Ru(0001) (clean surface), C atom (bonded to 3 H and C, and to Ru of the surface) of intact adsorbed W(NtBu)2(NMe2)2, surface concentration Γ = 0.63 nm⁻² | r2SCAN+rVV10 (remark: partly dissociated, with a bond stretched by over 18%; at best metastable, as a reacted form is lower) | shortest bond length C-H 1.09 Å | longest bond length C-H 1.13 Å | bond length C-C 1.52 Å | bond length C-Ru (to the surface) 2.59 Å | height above the adsorbate-free surface's top heavy atom 2.6 Å